First-principles data

Compound & Symmetry & Method & Remark & Result \\
\hline
NH$_{4}$Cu(HSeO$_{3}$)$_{2}$Cl & No. 19 & r²SCAN+U & - & position of the strongest IR band 2974 cm^-1; integrated molar absorption coefficient of the strongest IR line 2594 km/mol per formula unit; total IR intensity per unit volume 78.30 km/mol per Å³; fraction of the total IR intensity in the strongest line 17 %; maximum zone-center phonon frequency without the nonanalytic correction 3409 cm^-1 \\
AgCrF$_{4}$ & No. 14 & r2SCAN meta-GGA & - & position of the strongest IR band 524 cm^-1; integrated molar absorption coefficient of the strongest IR line 459 km/mol per formula unit; total IR intensity per unit volume 24.29 km/mol per Å³; fraction of the total IR intensity in the strongest line 24 %; maximum zone-center phonon frequency without the nonanalytic correction 623 cm^-1 \\
LiBaCu4V3O13 & P21/m & r²SCAN+U & with a line 88% as strong at 642 cm⁻¹ & position of the strongest IR band 812 cm^-1 \\
double perovskite La$_{2}$MgMnO$_{6}$ & - & r²SCAN+U & with a line 91% as strong at 580 cm⁻¹ & position of the strongest IR band 379 cm^-1 \\
TbCrGeO5 & Pbam & r²SCAN+U & with a line 90% as strong at 533 cm⁻¹ & position of the strongest IR band 477 cm^-1 \\
VSBr & No. 119 & r2SCAN meta-GGA & with a line 99% as strong at 229 cm⁻¹ & position of the strongest IR band 163 cm^-1 \\
Ni$_{2}$V$_{4}$O$_{9}$ & No. 9 & r²SCAN+U & with a line 96% as strong at 458 cm⁻¹ & position of the strongest IR band 513 cm^-1 \\